Computed values

## oxygen vacancy near the a-HfO2/a-In2O3 interface, depth in a-HfO2 = 1.0 Å, relative to interface 1
DFT-HSE06 results
remark: one site in one model; shallow levels aren't counted; a lower structure may be missing
most stable charge state over the full EF range of the a-In2O3 bandgap: 2 e